Calculated properties

| crystal | space group | system | functional | result |
|---|---|---|---|---|
| cubic cesium cadmium chloride | Pm-3m | -3% (001) biaxial strain | SevenNet-l3i5+D3(BJ) (machine-learned potential) | energy relative to the unstrained cell 11.18 meV/atom; mean in-plane stress, positive in tension -2.177 GPa |
| calcium iodide | Pnnm | ε_[010] = -0.8%, uniaxial | PBEsol | energy relative to the unstrained cell 0.129 meV/atom; uniaxial stress, positive in tension -0.129 GPa |
| lanthanum titanium oxide (La4Ti3O12) | R-3 | -2.25% (0001) biaxial strain | PBEsol | energy relative to the unstrained cell 13.81 meV/atom; mean in-plane stress, positive in tension -8.081 GPa |
| SnGeSe2 | R-3m | +1.2% (0001) biaxial strain | PBE | energy relative to the unstrained cell 1.789 meV/atom; mean in-plane stress, positive in tension 1.000 GPa |
| MoSSe | P-6m2 | strained +6.75% in shear between [11-20] and [1-100] | SevenNet-0+D3(BJ) (machine-learned potential) | energy relative to the unstrained cell 10.36 meV/atom; shear stress 2.658 GPa |
| In4PAs3 | Pmm2 | +3.6% (001) biaxial strain | GFN1-xTB (tight binding) | energy relative to the unstrained cell 10.47 meV/atom; mean in-plane stress, positive in tension 1.687 GPa |
| CdSeMoO6 | - | sheet, +1% biaxial strain in its plane | r2SCAN | energy relative to the unstrained cell 0.863 meV/atom; mean in-plane stress, positive in tension 1.323 N/m |
| gallium aluminum arsenide (Ga3AlAs4) | Pm | strained +4.5% in shear between [001] and [100] | PET-OMat-S+D3(BJ) (machine-learned potential) | energy relative to the unstrained cell 4.791 meV/atom; shear stress 1.489 GPa |